crystal	symmetry	theory	result
Tl2MgPu3O12	P-1, no. 2	r2SCAN+U	magnetization M 0.11 μ_B/atom
lutetium	P63/mmc, no. 194	DFT (r2SCAN)	Lu 5d projected DOS at the Fermi level (states/eV per Lu atom) 0.72; Lu 4f projected DOS at the Fermi level (states/eV per Lu atom) 0.002
CsSbCl4F2	P42/m, no. 84	r2SCAN+rVV10 shifted to the HSE06 gap	ordinary refractive index at 589 nm 1.58; refractive index for 589 nm light polarised parallel to the c-axis 1.64
(H3O)VF6	P-1, no. 2	r2SCAN+rVV10	volume 9.9 Å3/atom
SrSn2GeBr8	P2/m	r2SCAN+rVV10	n-type DOS effective mass 1.8 m0; NC (300 K) 5.8e+19 per cm³; energy difference between the first and second conduction bands 0.00 eV; effective hole mass 0.60 m0; hole density-of-states effective mass 0.58 m0; hole effective density of states (Nv) at 300 K 1.1e+19 per cm³
Sr2RhH5	I4mm, no. 107	DFT (r2SCAN)	rhodium 4d occupation number per atom 8.5; band center ε_4d − E_VBM of occupied Rh states -2.87 eV; hydrogen 1s occupation number per atom 1.4; band center ε_1s − E_VBM of occupied H states -4.58 eV
BaSrPd	Imma, no. 74	DFT (r2SCAN)	reflectance at 450 nm 36 %; reflectance at 550 nm 49 %; reflectance at 633 nm 52 %; reflectance at 650 nm 54 %
EuBr2·H2O	Pnma	r2SCAN shifted to the HSE06 gap	zero-frequency electronic refractive index 1.79; electronic dielectric constant 3.22; refractive index at 589 nm 1.83; birefringence in the long-wavelength limit 0.026; 589 nm birefringence 0.032; constringence 32
Pd7Cu4Ga	P-3m1, no. 164	DFT (r2SCAN)	unscreened Drude plasma energy 4.68 eV; smallest principal Drude plasma energy ħω_p 4.40 eV; localized surface plasmon resonance quality factor −ε1/ε2 at 633 nm 0.59; percentage of solar radiation absorbed by an opaque slab 34 %; T_lum (film thickness 10 nm) 29 %; width of the hyperbolic frequency range 0.00 eV
Ag5Br2F3	C2/m, no. 12	DFT (r2SCAN)	electron effective mass me* at 15° to [101] 0.27 m0; electron m* (∥ b) 0.29 m0; electron effective mass me* at 9° to [10−1] 0.34 m0
Pd8BiTe2	Cm, no. 8	DFT (r2SCAN)	mean Bader effective charge QB of Pd -0.16 e; mean Bader effective charge QB of Bi 0.59 e; mean Bader effective charge QB of Te 0.34 e
Cu6GaAl	Pmm2, no. 25	DFT (r2SCAN)	absorptive part of the interband relative permittivity at 0.5 eV 40; absorptive part of the interband relative permittivity at 0.75 eV 30; absorptive part of the interband relative permittivity at 1 eV 24; absorptive part of the interband relative permittivity at 1.25 eV 12; absorptive part of the interband relative permittivity at 1.5 eV 7.1; absorptive part of the interband relative permittivity at 2 eV 4.0
Sr2YSbO6	R-3, no. 148	r2SCAN shifted to the HSE06 gap	zero-frequency electronic refractive index 1.87; electronic dielectric constant 3.49; refractive index at 589 nm 1.90; birefringence in the long-wavelength limit 0.024; 589 nm birefringence 0.025; constringence 48
AcMg6In2	P4/mmm, no. 123	DFT (r2SCAN)	zz component of the Ac electric-field-gradient tensor in its principal axis system 10.3 ×10²¹ V/m²; asymmetry parameter of the electric field gradient at Ac 0.00; zz component of the In electric-field-gradient tensor in its principal axis system 7.71 ×10²¹ V/m²; asymmetry parameter of the electric field gradient at In 0.00; In NQCC (absolute value) 144 MHz; highest In NQR frequency 24.0 MHz
Ba11InSb9	Iba2, no. 45	r2SCAN+rVV10	n-type DOS effective mass 3.5 m0; NC (300 K) 1.7e+20 per cm³; energy difference between the first and second conduction bands 0.00 eV; effective hole mass 0.40 m0; hole density-of-states effective mass 0.40 m0; hole effective density of states (Nv) at 300 K 6.4e+18 per cm³
Li6HgSn	R-3m, no. 166	DFT (r2SCAN)	Li–Li nearest-neighbor distance 2.66 Å; NN Li–Hg separation 2.81 Å; NN Li–Sn separation 2.84 Å
NiCu2Au2	C2/m	DFT (r2SCAN)	mean ε2 over 800–2500 nm (interband only, no Drude term) 24
Co2Pd	I4/mmm	DFT (r2SCAN)	relative change in magnetic moment per unit volumetric strain, (dM/M)/(dV/V) 0.34; hydrostatic bulk modulus 188 GPa
Rb2GdP2S7	C2, no. 5	r2SCAN+rVV10	on-site magnetic moment m_Gd 6.98 μB
Sr5Ga5Si	P-6m2, no. 187	DFT (r2SCAN)	ρλ along the worst axis 49.9 ×10⁻¹⁶ Ω m²
La2RhCu3Sn4	P-4m2, no. 115	DFT (r2SCAN)	copper 3d occupation number per atom 9.7; occupied Cu 3d band center relative to the Fermi level -3.37 eV; tin 5s occupation number per atom 1.4; occupied Sn 5s band center relative to the Fermi level -7.67 eV; tin 5p occupation number per atom 2.9; occupied Sn 5p band center relative to the Fermi level -2.93 eV
Sr8Pd3Ag2	Cmmm	DFT (r2SCAN)	color coordinate L* 82; a* -2; b* 11; CIELAB chroma 11
CuNi2(PO4)2	P-1	r2SCAN+U	separation of the two highest valence bands in the VBM spin channel 0.09 eV
Rb2ZrI4Br2	I4/mmm, no. 139	r2SCAN+rVV10	effective mass of conduction electrons within the a–b plane 0.85 m0
Li4VN3	Ibca, no. 73	r2SCAN shifted to the HSE06 gap	index of refraction for a-polarized light (589 nm) 2.47; refractive index n along [010] at λ = 589 nm 2.49; refractive index for 589 nm light polarised parallel to the c-axis 2.61
Gd2Ta2O7Cl2	C2/m, no. 12	DFT (r2SCAN)	oxygen 2p occupation number per atom 4.9; band center ε_2p − E_VBM of occupied O states -2.25 eV; chlorine 3p occupation number per atom 5.4; band center ε_3p − E_VBM of occupied Cl states -1.42 eV
Ti2MoTc3	P4/mmm, no. 123	DFT (r2SCAN)	ρλ along the worst axis 10.9 ×10⁻¹⁶ Ω m²
strontium tellurite	R-3, no. 148	r2SCAN+rVV10	heat of formation -2.05 eV/atom
CuZn2F6	P21/c	DFT (r2SCAN)	44 component of the elastic stiffness tensor in Voigt notation 17.8 GPa; 55 component of the elastic stiffness tensor in Voigt notation 22.4 GPa; 66 component of the elastic stiffness tensor in Voigt notation 28.9 GPa; 15 component of the elastic stiffness tensor in Voigt notation -18.8 GPa; 25 component of the elastic stiffness tensor in Voigt notation -5.9 GPa; 35 component of the elastic stiffness tensor in Voigt notation -1.9 GPa
braggite (PdPt3S4)	-	DFT (r2SCAN)	hull distance 23 meV per atom; cohesive energy per atom 4.62 eV/atom; theoretical density 9.92 g/cm3; ΔEf with SOC -0.481 eV/atom
Y3Cu4Ga4	Immm, no. 71	DFT (r2SCAN)	reflectance at 450 nm 45 %; reflectance at 550 nm 45 %; reflectance at 633 nm 51 %; reflectance at 650 nm 54 %
Mn2NbV3O12	C2/m, no. 12	r2SCAN+U	mean Bader effective charge QB of Mn 1.66 e; mean Bader effective charge QB of Nb 2.83 e; mean Bader effective charge QB of V 2.33 e; mean Bader effective charge QB of O -1.09 e